Computed values

Q: What does ωB97M-V//ωB97X-D3(BJ) give for the gas-phase dissociative electron attachment e⁻ + ZnMe2(NH3) → ZnMe(NH3) + CH3⁻ (remark: not checked against measurements)?
A: The thermochemical onset at 0 K is 3.16 eV.

Q: What does RPBE + transition-state theory with r²SCAN vibrations give for Si3 Ti5 (No. 193) (off-stoichiometric, +0.2 at.% Si) (remark: the same calculation in r2SCAN missed its lab check on diffusion in compounds; a lower path may exist)?
A: The E$_{a}$ of Si net-transport diffusivity (not tracer) at 300 °C, ⊥ c is 4.34 eV, the log10 of the mass-transport (not tracer) diffusion coefficient of Si in cm²/s at 100 °C in the basal plane is -59.2, the log10 of the mass-transport (not tracer) diffusion coefficient of Si in cm²/s at 300 °C in the basal plane is -38.7 and the log10 of the mass-transport (not tracer) diffusion coefficient of Si in cm²/s at 400 °C in the basal plane is -33.1.

Q: What does transition-state theory on optB88-vdW//r²SCAN+rVV10 give for the reaction Ru(EtCp)(NC4H4) → Ru(EtCp)* + NC4H4* (Ru(EtCp)(NC4H4) = (ethylcyclopentadienyl)(pyrrolyl)ruthenium) on bare (001) face of TiSi$_{2}$ in the C54 structure (Strukturbericht notation) (A = 1.57 nm², P = 10 Pa) (remark: r2SCAN+rVV10 missed its lab check on sticking probabilities; a higher saddle may lie on the way; the adsorbed molecule has a nearly broken bond; the slab has a lower form)?
A: The base-10 logarithm of the unimolecular rate constant from the adsorbed state in s⁻¹ at 250 °C is 8.8.

Task: estimate the BEEF-vdW on rescaled rev-vdW-DF2 geometries result for an interstitial O atom in the subsurface layers of the Al/Co-terminated CoAl(110) slab (least strongly bound atom of the O adlayer (10.3 nm⁻², 7 per cell), lowest-energy site at a depth of up to 2.15 Å, other adatoms remaining on the surface) (remark: the same calculation in rev-vdW-DF2 missed its lab check on pure metals; metastable, as a structure with another adatom moved lies lower; reference state: magnetic, but relaxed without spin).
Answer: E$_{rel}$ with respect to O_ads 1.41 eV